Computed values

With rev-vdW-DF2, we obtain for the point defect V_S[0] in Janus SnSSe (#156) (27-atom cell, from the pure elements) (remark: doubtful) an energy of formation of 1.62 eV.

With r²SCAN, we obtain for a TaNbAsP(010) slab (#8) (6.7 Å film) a nearest-neighbor distance averaged over all atoms of 2.482 Å, an extent of the slab's atomic coordinates along the surface normal of 5.549 Å and a shortest nearest-neighbor distance of 2.387 Å.

Calculations on the point defect Ag_Pt in ZrTi2PtSi4 (#6) (1 in 4) with r2SCAN+rVV10 (remark: doubtful: it includes the strain energy of another functional's geometry) yield a ΔE_sub of 1.40 eV.

Calculations on an YCoSi(100) slab (#129) (7.8 Å film) with HSE06 (remark: doubtful: it includes the strain energy of another functional's geometry) yield a γ_surf of 1.78 J m-2.

With vdW-DF2, we obtain for Sr4Ir2CoPt (Pm) a net spin moment of 0.20 Bohr magnetons per atom.

With r²SCAN, we obtain for SrMg5 (P6/mmm) a heat of formation of -0.05 eV atom⁻¹.

Calculations on Ta5Nb (#166) with r²SCAN yield a volume per atom of 18.6 Å^3/atom.

Calculations on an YFe6Si6(10-11) slab (#191) (7.4 Å film) with r2SCAN+rVV10 (remark: doubtful: it includes the strain energy of another functional's geometry) yield a γ_surf of 2.12 J m-2.

With r²SCAN, we obtain for BaGeOsO6 (P312) an a-axis lattice constant of 5.164 Å and a unit cell dimension c of 5.622 Å.

With PET-OMat-S (machine-learned potential), we obtain for ZrSe2 (#29) a heat of formation of -1.21 eV atom⁻¹.

Measurements on BaGe2 (orthorhombic BaSi2 type, Pnma) find a density of 5.14 g/cm³. Calculations on BaGe2 (#191) with r²SCAN yield a density of 5.518 g cm⁻³ and a nearest-neighbor distance averaged over all atoms of 2.909 Å.

With HSE12s, we obtain for an YWN3(010) slab (#12) (7.1 Å film) an ionization energy of 5.32 eV.